Simulation summary

When an Al–Cu defect pair (Al(Si)–Cu(i)) in alpha-quartz silicon(IV) oxide (P3_221) (charge +1, spin 1/2, about C1 symmetry, nucleus: O with 2 Si at 1.63 to 1.64 Å, 2.62 Å from the atom with the most spin) is calculated with HSE06, the isotropic ¹⁷O HFCC is -11.5 MHz, the ¹⁷O axial hyperfine parameter b with A∥ = a + 2b is -2.67 MHz, the quadrupolar coupling constant χ of oxygen-17 is -4.94 MHz, the EFG asymmetry (Vxx − Vyy)/Vzz is 0.70, the spin density integrated over the atom's Voronoi cell is 0.013 electrons and the net s-electron spin within the atom's projector augmented-wave sphere is 0.001 electrons.
When Mg on Al's site next to a vacancy of Al in α-Al2O3 (R-3c) (charge -1, spin 1/2, about C1 symmetry, nucleus: O with 3 Al at 1.86 to 1.92 Å, with the most spin) is calculated with HSE06 (remark: the ground state is unsure), the isotropic ¹⁷O HFCC is -51.1 MHz, the ¹⁷O axial hyperfine parameter b with A∥ = a + 2b is -123 MHz, the quadrupolar coupling constant χ of oxygen-17 is -13.1 MHz, the EFG asymmetry (Vxx − Vyy)/Vzz is 0.19, the spin density integrated over the atom's Voronoi cell is 0.787 electrons and the net s-electron spin within the atom's projector augmented-wave sphere is 0.012 electrons.
When Hf-site Fe in monoclinic hafnium(IV) oxide (P2_1/c) (charge +1, spin 5/2, about C1 symmetry, nucleus: O with 1 Fe at 2.21 Å and 2 Hf at 2.21 to 2.25 Å, 2.21 Å from the atom with the most spin) is calculated with DD-PBE0 on HSE06 geometries, the isotropic ¹⁷O HFCC is -18.1 MHz, the ¹⁷O axial hyperfine parameter b with A∥ = a + 2b is -24.0 MHz, the quadrupolar coupling constant χ of oxygen-17 is -14.3 MHz and the spin density integrated over the atom's Voronoi cell is 0.932 electrons.